{"compound": "trigonal PbMgOsO₆", "space_group": "P312", "method": "DFT (r2SCAN)", "EFG Vzz (O) [×10²¹ V/m²]": 5.71, "asymmetry parameter of the electric field gradient at O": 0.63, "O quadrupolar coupling magnitude [MHz]": 3.54, "O NQR frequency ν_NQR (highest line) [MHz]": 0.994}